Simulation summary

1. SbOBr (space group P4/nmm): rev-vdW-DF2 calculated band gap 1.5 eV
2. Sn₂MgO₃ (tin magnesium oxide) (space group Pmn2₁): r2SCANh calculated band gap 2.1 eV
3. Nb-V-Ni compound Nb₂VNi (space group Ama2), uniaxial strain ∥ [010]: +1.6%: HSEsol+SOC calculated band gap 0.0 eV
4. hafnium oxide (HfO₂) (space group Pbcn), uniaxial strain ∥ [001]: -1.5%: evGW@r2SCAN calculated band gap 7.4 eV; vs experimental value: unstrained HfO2 (phase not stated): band gap 5.5 eV (bulk)
5. Mg2Y3Sn (space group P-3m1), -2.4% biaxial strain in the (0001) plane: r2SCAN calculated band gap 0.0 eV
6. In3BN2P2 (space group P3m1), -2.4% biaxial strain in the (0001) plane: HSE06 calculated band gap 0.0 eV
7. NdOI (space group P4/nmm), lattice parameters set to NdOAt values: r2SCAN+D3(BJ) (remark: doubtful: the cell isn't fully relaxed) calculated band gap 0.0 eV
8. rock-salt zirconium nitride (space group Fm3̄m): SCAN calculated band gap 0.0 eV; vs experimental value: band gap 0 eV (NaCl type, a metal, no gap)